Simulation summary

| Crystal | System | Method | Remark | Result |
|---|---|---|---|---|
| perovskite BaTiO3 with 4 Sr for Ba and 4 Hf for Ti in 8 formula units | one quasi-random cell, stress-free, space group P1 | GGA-PBEsol | not checked against measurements | wavenumber of the lowest-lying optic mode at the Brillouin-zone centre (40-atom cell, no LO–TO splitting) 64 cm^-1; maximum optical phonon frequency at Γ (40-atom cell, LO–TO splitting neglected) 845 cm^-1 |
| fragmentation of surface-bound Mo(NH2)Cl5 into surface-bound MoCl5 and NH2 on the (001) face of beta-Mo2N terminated by molybdenum and nitrogen | - | RPBE//rev-vdW-DF2 | the path may rise further; only an estimate, as no saddle converged; further bonds break past the saddle | activation energy from the adsorbed reactant 0.66 eV |
| bridged organosilica glass (SiCOH) with 25% CH2 and 75% O bridges (simulated as Si32C16O48H32) | reaction Si-C + CH3OH → Si-OCH3 + H-C of one molecule with one Si-C bond, one bond chosen for a low TS, 1.86 Å long, coordination 3 O + 1 C at the attacked Si and 2 H + 2 Si at the leaving C, angles to the bond at that C 108°, 111°, 114° | r2SCAN+rVV10 | this method missed its lab check on reaction energies; the glass is a bond-switching model | reaction energy relative to the gas-phase molecule and the pristine glass (negative = exothermic) -0.86 eV |
| SiO2/Si0.5Ge0.5(001) strained to Si | Si dangling bond (backed by two Si and one Ge, a centre of the Pb family) near the interface, 0.9 Å into the Si0.5Ge0.5 from interface 1, total charge 0, reaction: Si• + NH3 → Si-NH2 + H | r2SCAN+rVV10 | one path at one site in one model; the bonds that change differ from those named; the released atom ends up bonded, not free; may include a change elsewhere in the stack; the products have a lower arrangement; not checked against measurements | back-reaction barrier, Eb,rev 0.56 eV |